CsMn2AsS [Cmcm] by r²SCAN+rVV10 → calculated band gap 1.3 eV